Calculated properties

## orthorhombic Mg3V2O8 [Cmce, no. 64]
r2SCAN+U results
magnetic moment per atom: 0.00 μ_B/atom

## tetragonal SnS [I-4, no. 82]
r2SCAN+rVV10 results
donor level depth EC − ED (hydrogenic model): 17.5 meV
effective Bohr radius of a hydrogenic donor: 21.5 angstrom
static relative permittivity εr screening a point charge: 19.1

## Zr2TaPbC2 [P63/mmc]
DFT-r2SCAN results
cell volume per atom: 15.9 Å3/atom

## ScHfO3F [P21/c]
DFT-r2SCAN results
magnetic moment per atom: 0.00 μ_B/atom

## Sc6InSe2S7 [C2/m]
DFT-r2SCAN results
volumetric mass density: 3.33 g/cm3
formation energy with respect to competing phases: 74 meV per atom
cohesive energy: 5.21 eV per atom
D(EF): 0.27 per eV per atom

## Ca9Ge2S8 [P2], neutral S vacancy, S-rich
DFT-r2SCAN results
formation energy E_f: 5.09 eV

## monoclinic CaPbBi2Mn4Al2O16 [Pm, no. 6]
r2SCAN+U+rVV10 results
energy of exfoliation: 41.2 meV Å⁻²
exfoliation energy without dispersion correction: 20.2 meV Å⁻²

## cubic Ga4Ge9P10Te3 [Pm-3, no. 200]
r2SCAN+rVV10 results
B0: 80 GPa

## CoSn2 [I4/mcm], (301) surface
DFT-r2SCAN results
surface energy σ: 0.81 J/m^2

## tetragonal CsCuWTe4 [I-4, no. 82]
DFT-r2SCAN results
calculated band gap Eg: 0.92 eV

## monoclinic Sr3P2H4 [C2/m, no. 12]
DFT-HSE06 results
calculated Eg^dir: 2.58 eV
bandgap calculated with spin–orbit coupling (SOC): 1.71 eV

## NaCu4Rh8O16 [P-6m2]
DFT-r2SCAN results
B0: 67 GPa